DFT results

Compound, Symmetry, Method, Remark, Result
rhombohedral BiCd₂GaO₆, R3, MACE-MPA-0 (machine-learned potential), -, arithmetic mean of the Voigt and Reuss shear moduli 50.00 GPa; isotropic Young's modulus in the Voigt–Reuss–Hill (VRH) scheme 133.7 GPa; elastic constant C11 243.7 GPa; elastic constant C12 129.6 GPa; elastic constant C13 91.54 GPa; elastic constant C33 161.6 GPa
rhombohedral As₂AuK₄Rb, R-3m, PBEsol, -, arithmetic mean of the Voigt and Reuss shear moduli 7.51 GPa; isotropic Young's modulus in the Voigt–Reuss–Hill (VRH) scheme 19.99 GPa; elastic constant C11 36.14 GPa; elastic constant C12 16.06 GPa; elastic constant C13 6.94 GPa
orthorhombic GePbSi₆, Amm2, GFN1-xTB (tight binding), -, arithmetic mean of the Voigt and Reuss shear moduli 29.44 GPa; isotropic Young's modulus in the Voigt–Reuss–Hill (VRH) scheme 76.21 GPa; ν (Hill average) 0.294; longitudinal sound velocity vl (polycrystalline) 5.161 km s⁻¹; polycrystalline transverse sound velocity 2.786 km s⁻¹; Debye temperature from elastic constants 318.6 K
orthorhombic Mg₂O₃Sr, Immm, PET-OMAD-S (machine-learned potential), -, arithmetic mean of the Voigt and Reuss shear moduli 72.03 GPa; isotropic Young's modulus in the Voigt–Reuss–Hill (VRH) scheme 179.8 GPa; ν (Hill average) 0.248; longitudinal sound velocity vl (polycrystalline) 7.163 km s⁻¹; polycrystalline transverse sound velocity 4.146 km s⁻¹; Debye temperature from elastic constants 595.7 K
CsNaIn2O2, Cm, MACE-MPA-0 (machine-learned potential), -, arithmetic mean of the Voigt and Reuss shear moduli 10.73 GPa; isotropic Young's modulus in the Voigt–Reuss–Hill (VRH) scheme 27.80 GPa; ν (Hill average) 0.296; longitudinal sound velocity vl (polycrystalline) 2.925 km s⁻¹; polycrystalline transverse sound velocity 1.575 km s⁻¹; Debye temperature from elastic constants 175.1 K
monoclinic As₂Ca₄MgP₂Zn, Cm, MACE-MPA-0 (machine-learned potential), -, arithmetic mean of the Voigt and Reuss shear moduli 29.34 GPa; isotropic Young's modulus in the Voigt–Reuss–Hill (VRH) scheme 73.63 GPa; highest Gamma-point phonon wavenumber of the calculated cell 329.5 cm-1; excess enthalpy over a mechanical mixture of Cmc21 Ca₂MgPAs and Cmc21 Ca₂ZnPAs 3.700 meV atom⁻¹; ν (Hill average) 0.255; longitudinal sound velocity vl (polycrystalline) 5.265 km s⁻¹
monoclinic Ba₃Cd₂Mg₃Pd₃Zn, Cm, MACE-MPA-0 (machine-learned potential), -, arithmetic mean of the Voigt and Reuss shear moduli 15.34 GPa; isotropic Young's modulus in the Voigt–Reuss–Hill (VRH) scheme 39.53 GPa; highest Gamma-point phonon wavenumber of the calculated cell 247.7 cm-1; excess enthalpy over a mechanical mixture of R3m BaMgPdZn and R3m BaMgPdCd 1.275 meV atom⁻¹; ν (Hill average) 0.289; longitudinal sound velocity vl (polycrystalline) 3.118 km s⁻¹
trigonal BTiZn, P-3m1, MACE-MPA-0 (machine-learned potential), -, arithmetic mean of the Voigt and Reuss shear moduli 57.52 GPa; isotropic Young's modulus in the Voigt–Reuss–Hill (VRH) scheme 148.9 GPa; elastic constant C11 253.4 GPa; elastic constant C12 69.65 GPa; elastic constant C13 67.13 GPa; elastic constant C33 185.7 GPa
tetragonal Cd₃PbS₄, I-42m, SevenNet-0+D3(BJ) (machine-learned potential), -, arithmetic mean of the Voigt and Reuss shear moduli 9.82 GPa; isotropic Young's modulus in the Voigt–Reuss–Hill (VRH) scheme 27.66 GPa; elastic constant C11 59.52 GPa; elastic constant C12 45.83 GPa; elastic constant C13 46.45 GPa; elastic constant C33 57.81 GPa
tetragonal Al₃As₂P, I-4m2, PET-OMat-S+D3(BJ) (machine-learned potential), -, arithmetic mean of the Voigt and Reuss shear moduli 41.55 GPa; isotropic Young's modulus in the Voigt–Reuss–Hill (VRH) scheme 105.8 GPa; elastic constant C11 142.1 GPa; elastic constant C12 32.28 GPa; elastic constant C13 59.34 GPa; elastic constant C33 114.0 GPa
monoclinic Cd₂Pd₆Pt₃Tl, C2/m, MACE-MPA-0 (machine-learned potential), -, arithmetic mean of the Voigt and Reuss shear moduli 43.54 GPa; isotropic Young's modulus in the Voigt–Reuss–Hill (VRH) scheme 117.8 GPa; highest Gamma-point phonon wavenumber of the calculated cell 177.1 cm-1; ν (Hill average) 0.353; longitudinal sound velocity vl (polycrystalline) 3.756 km s⁻¹; polycrystalline transverse sound velocity 1.789 km s⁻¹
orthorhombic Cu₃Ni₃Sn₂, Fmmm, PET-OMat-S (machine-learned potential), -, arithmetic mean of the Voigt and Reuss shear moduli 46.11 GPa; isotropic Young's modulus in the Voigt–Reuss–Hill (VRH) scheme 124.5 GPa; highest Gamma-point phonon wavenumber of the calculated cell 239.5 cm-1; ν (Hill average) 0.349; longitudinal sound velocity vl (polycrystalline) 4.649 km s⁻¹; polycrystalline transverse sound velocity 2.236 km s⁻¹
MnPtBr6, R-3, PET-OMat-S (machine-learned potential), not the ground state, arithmetic mean of the Voigt and Reuss shear moduli 15.05 GPa; isotropic Young's modulus in the Voigt–Reuss–Hill (VRH) scheme 38.29 GPa; elastic constant C11 41.40 GPa; elastic constant C12 13.05 GPa; elastic constant C13 23.60 GPa; elastic constant C33 59.43 GPa
tetragonal LaPPt₃, P4mm, PET-MAD-S 1.6 (machine-learned potential), -, arithmetic mean of the Voigt and Reuss shear moduli 45.90 GPa; isotropic Young's modulus in the Voigt–Reuss–Hill (VRH) scheme 124.5 GPa; elastic constant C11 205.6 GPa; elastic constant C12 94.45 GPa; elastic constant C13 120.5 GPa; elastic constant C33 223.1 GPa
orthorhombic PtZr₂, Immm, PET-OMat-S (machine-learned potential), -, arithmetic mean of the Voigt and Reuss shear moduli 48.96 GPa; isotropic Young's modulus in the Voigt–Reuss–Hill (VRH) scheme 131.0 GPa; highest Gamma-point phonon wavenumber of the calculated cell 226.8 cm-1; ν (Hill average) 0.338; longitudinal sound velocity vl (polycrystalline) 4.383 km s⁻¹; polycrystalline transverse sound velocity 2.167 km s⁻¹
Ta3Ga, Pm-3n, PET-OMAD-S (machine-learned potential), -, arithmetic mean of the Voigt and Reuss shear moduli 67.19 GPa; isotropic Young's modulus in the Voigt–Reuss–Hill (VRH) scheme 178.9 GPa; elastic constant C11 323.4 GPa; elastic constant C12 103.4 GPa; elastic constant C44 47.76 GPa; ν (Hill average) 0.331
Ag5InF8, I-4, r2SCAN, -, arithmetic mean of the Voigt and Reuss shear moduli 6.10 GPa; isotropic Young's modulus in the Voigt–Reuss–Hill (VRH) scheme 17.84 GPa; elastic constant C11 88.95 GPa; elastic constant C12 72.06 GPa; elastic constant C13 70.77 GPa
rhombohedral S₂ScTl, R-3m, PET-MAD-S 1.6 (machine-learned potential), -, arithmetic mean of the Voigt and Reuss shear moduli 29.77 GPa; isotropic Young's modulus in the Voigt–Reuss–Hill (VRH) scheme 73.23 GPa; elastic constant C11 96.35 GPa; elastic constant C12 24.39 GPa; elastic constant C13 25.00 GPa; elastic constant C33 69.81 GPa
rhombohedral Ga₇P₆Sb, R3m, SevenNet-l3i5 (machine-learned potential), -, arithmetic mean of the Voigt and Reuss shear moduli 34.46 GPa; isotropic Young's modulus in the Voigt–Reuss–Hill (VRH) scheme 88.34 GPa; elastic constant C11 119.9 GPa; elastic constant C12 45.75 GPa; elastic constant C13 38.01 GPa; elastic constant C33 123.6 GPa
orthorhombic AlGaMg, Imma, PET-OMAD-S (machine-learned potential), -, arithmetic mean of the Voigt and Reuss shear moduli 15.52 GPa; isotropic Young's modulus in the Voigt–Reuss–Hill (VRH) scheme 42.73 GPa; ν (Hill average) 0.377; longitudinal sound velocity vl (polycrystalline) 4.646 km s⁻¹; polycrystalline transverse sound velocity 2.064 km s⁻¹; Debye temperature from elastic constants 262.7 K
Cd3HgSeTe3, R3m, Stillinger-Weber (force field), -, arithmetic mean of the Voigt and Reuss shear moduli 20.21 GPa; isotropic Young's modulus in the Voigt–Reuss–Hill (VRH) scheme 52.73 GPa; elastic constant C11 74.23 GPa; elastic constant C12 31.46 GPa; elastic constant C13 29.09 GPa; elastic constant C33 77.02 GPa
K2NaLiSSe, Pmm2, PBEsol, -, arithmetic mean of the Voigt and Reuss shear moduli 13.93 GPa; isotropic Young's modulus in the Voigt–Reuss–Hill (VRH) scheme 35.42 GPa; ν (Hill average) 0.271; longitudinal sound velocity vl (polycrystalline) 4.258 km s⁻¹; polycrystalline transverse sound velocity 2.387 km s⁻¹
tetragonal CdPb₆S₇, I4/mmm, PET-OMAD-S (machine-learned potential), -, arithmetic mean of the Voigt and Reuss shear moduli 21.82 GPa; isotropic Young's modulus in the Voigt–Reuss–Hill (VRH) scheme 57.07 GPa; elastic constant C11 83.41 GPa; elastic constant C12 55.03 GPa; elastic constant C13 12.20 GPa; elastic constant C33 120.0 GPa
cubic Al₂CuNi, Fm-3m, PET-OMat-S (machine-learned potential), -, arithmetic mean of the Voigt and Reuss shear moduli 56.26 GPa; isotropic Young's modulus in the Voigt–Reuss–Hill (VRH) scheme 148.9 GPa; elastic constant C11 170.3 GPa; elastic constant C12 125.3 GPa; elastic constant C44 102.0 GPa; ν (Hill average) 0.323
Ag2CuZn, C2/m, PET-OMat-S (machine-learned potential), -, arithmetic mean of the Voigt and Reuss shear moduli 27.20 GPa; isotropic Young's modulus in the Voigt–Reuss–Hill (VRH) scheme 74.81 GPa; ν (Hill average) 0.375; longitudinal sound velocity vl (polycrystalline) 3.858 km s⁻¹; polycrystalline transverse sound velocity 1.724 km s⁻¹; Debye temperature from elastic constants 231.6 K
monoclinic AuCsF₅, C2/m, PET-MAD-S 1.6 (machine-learned potential), -, arithmetic mean of the Voigt and Reuss shear moduli 12.33 GPa; isotropic Young's modulus in the Voigt–Reuss–Hill (VRH) scheme 31.40 GPa; ν (Hill average) 0.274; longitudinal sound velocity vl (polycrystalline) 2.664 km s⁻¹; polycrystalline transverse sound velocity 1.487 km s⁻¹; Debye temperature from elastic constants 187.8 K
GaAlNP, Cc, PET-OMat-S (machine-learned potential), -, arithmetic mean of the Voigt and Reuss shear moduli 68.43 GPa; isotropic Young's modulus in the Voigt–Reuss–Hill (VRH) scheme 171.4 GPa; ν (Hill average) 0.252; estimated Vickers hardness (empirical correlation) 10.33 GPa; longitudinal sound velocity vl (polycrystalline) 7.331 km s⁻¹; polycrystalline transverse sound velocity 4.220 km s⁻¹
orthorhombic Ca₂O₃Zn, Immm, SevenNet-l3i5 (machine-learned potential), -, arithmetic mean of the Voigt and Reuss shear moduli 47.01 GPa; isotropic Young's modulus in the Voigt–Reuss–Hill (VRH) scheme 121.6 GPa; ν (Hill average) 0.293; longitudinal sound velocity vl (polycrystalline) 6.286 km s⁻¹; polycrystalline transverse sound velocity 3.401 km s⁻¹; Debye temperature from elastic constants 478.4 K
monoclinic Ca₃Ge₄Sr, Cm, MACE-MPA-0 (machine-learned potential), -, arithmetic mean of the Voigt and Reuss shear moduli 30.38 GPa; isotropic Young's modulus in the Voigt–Reuss–Hill (VRH) scheme 73.92 GPa; highest Gamma-point phonon wavenumber of the calculated cell 202.5 cm-1; excess enthalpy over a mechanical mixture of Cmcm SrGe and Cmcm CaGe 11.02 meV atom⁻¹; ν (Hill average) 0.217; longitudinal sound velocity vl (polycrystalline) 4.599 km s⁻¹
rhombohedral Pb₄S₆SeTe, R3m, PET-OMat-S (machine-learned potential), -, arithmetic mean of the Voigt and Reuss shear moduli 3.17 GPa; isotropic Young's modulus in the Voigt–Reuss–Hill (VRH) scheme 8.79 GPa; elastic constant C11 16.73 GPa; elastic constant C12 9.10 GPa; elastic constant C13 11.04 GPa; elastic constant C33 21.98 GPa
trigonal CdHg₂SeTe₂, P3m1, PET-OMat-S (machine-learned potential), -, arithmetic mean of the Voigt and Reuss shear moduli 13.36 GPa; isotropic Young's modulus in the Voigt–Reuss–Hill (VRH) scheme 35.69 GPa; elastic constant C11 58.65 GPa; elastic constant C12 26.98 GPa; elastic constant C13 22.99 GPa; elastic constant C33 61.74 GPa
tetragonal Al₂AsP, I-42d, GFN1-xTB (tight binding), -, arithmetic mean of the Voigt and Reuss shear moduli 33.84 GPa; isotropic Young's modulus in the Voigt–Reuss–Hill (VRH) scheme 87.19 GPa; elastic constant C11 98.12 GPa; elastic constant C12 53.57 GPa; elastic constant C13 54.50 GPa; elastic constant C33 96.75 GPa